Computed values

Task: estimate the DFT (r2SCAN) result for tetragonal Pb1 Sr3 Te4 (No. 123).
Answer: mean electron effective mass 0.18 m_e

Q: What does DFT (r2SCAN) give for Cu2ZnGa2Se5 (Cm) (remark: doubtful: the gap is so narrow that the bands may be inverted)?
A: The mean electron effective mass is 0.07 m_e.

Q: What does DFT (PBEsol) give for orthorhombic ordered Hg0.5Zn0.5S (No. 26)?
A: The mean electron effective mass is 0.08 m_e.

Task: estimate the DFT (PBEsol) result for Sc2SiO5 (I41/amd).
Answer: mean electron effective mass 0.75 m_e

Q: What does GAM give for Pb4SnSe5 (Immm) (remark: doubtful: the gap is so narrow that the bands may be inverted)?
A: The mean electron effective mass is 0.12 m_e.

Task: estimate the r2SCAN+rVV10 result for trigonal F6 Li1 Rb1 Rh1 (No. 149) (remark: doubtful).
Answer: mean electron effective mass 7.04 m_e

Q: What does vdW-DF3-opt1 give for orthorhombic Al3 Ga1 P3 Sb1 (No. 38)?
A: The mean electron effective mass is 0.31 m_e.

Task: estimate the HISS+SOC result for a two-dimensional crystal of monoclinic ordered HfS1.5Se0.5 (No. 6) (3 ML).
Answer: mean electron effective mass 0.42 m_e

Q: What does DFT (PBEsol) give for monoclinic Be2 Mg4 S1 Se2 Te3 (No. 8)?
A: The mean electron effective mass is 0.23 m_e.

Task: estimate the LAK result for Al2CO (I-42d).
Answer: mean electron effective mass 0.39 m_e

Q: What does rVV10 give for rhombohedral Pb1 Se2 Sn1 (No. 160) (remark: doubtful)?
A: The mean electron effective mass is 0.23 m_e.

Task: estimate the r2SCAN-L result for Na4AgI5 (R-3m).
Answer: mean electron effective mass 0.34 m_e

Task: estimate the optPBE-vdW result for monoclinic cesium hydrogen fluoride (No. 12).
Answer: mean electron effective mass 0.57 m_e

Task: estimate the r2SCAN+rVV10 result for tetragonal ordered Sr0.8Ca0.2S (No. 139) (remark: doubtful).
Answer: mean electron effective mass 0.41 m_e

Q: What does DFT (r2SCAN) give for orthorhombic As1 Sc1 Te1 (No. 62) (remark: doubtful)?
A: The mean electron effective mass is 0.19 m_e.

Q: What does DFT (r2SCAN) give for tetragonal ordered Ba0.8Ca0.2F2 (No. 87)?
A: The mean electron effective mass is 0.54 m_e.

Task: estimate the DFT (r2SCAN) result for triclinic Al1 Ga5 N5 P1 (No. 1).
Answer: mean electron effective mass 0.18 m_e

Task: estimate the HISS result for YTaN2O (Pmc21).
Answer: mean electron effective mass 0.55 m_e

Q: What does PBEsol+D3(BJ) give for monoclinic Al2 In2 S1 Se3 (No. 6)?
A: The mean electron effective mass is 0.31 m_e.

Task: estimate the optPBE-vdW result for monoclinic Pt1 S5 Se5 Sn4 (No. 8).
Answer: mean electron effective mass 0.40 m_e

Q: What does HSE12 give for orthorhombic Ag1 Bi3 Br2 O4 (No. 38)?
A: The mean electron effective mass is 0.43 m_e.

Task: estimate the vdW-DF-C09 result for Hf2ZrSnS8 (Pm).
Answer: mean electron effective mass 0.42 m_e

Task: estimate the HISS result for a sheet of ScInS3 (Cmc21) (1 layer).
Answer: mean electron effective mass 0.64 m_e

Q: What does r2SCAN+D4 give for orthorhombic Br1 Cs2 I5 K4 (No. 38)?
A: The mean electron effective mass is 0.36 m_e.

Task: estimate the hybrid DFT (HSE06) result for a sheet of PdTeO3 (P21/m) (2 layers).
Answer: mean electron effective mass 1.22 m_e

Q: What does HSE12 give for monoclinic Hf1 Mg3 N6 Ti2 (No. 12) (remark: doubtful)?
A: The mean electron effective mass is 0.41 m_e.

Q: What does rev-vdW-DF2 give for stibnite Sb2S3 (Pnma)?
A: The mean electron effective mass is 0.44 m_e.

Q: What does DFT (PBEsol) give for cubic Br6 Cs2 Th1 (No. 225) (remark: doubtful)?
A: The mean electron effective mass is 8.46 m_e.

Q: What does DFT (r2SCAN) give for tetragonal Ge1 Pb4 Se5 (No. 79)?
A: The mean electron effective mass is 0.25 m_e.

Task: estimate the DFT (PBEsol) result for triclinic Ag4 B4 S1 Se6 Te1 (No. 1).
Answer: mean electron effective mass 0.31 m_e

Q: What does hybrid DFT (HSE06) give for monoclinic Mg2 S5 Se2 Te3 Zn8 (No. 6)?
A: The mean electron effective mass is 0.19 m_e.

Task: estimate the HSE06+D3(BJ) result for a sheet of HfZr3S8 (P2/m) (1 layer) (remark: doubtful).
Answer: mean electron effective mass 0.50 m_e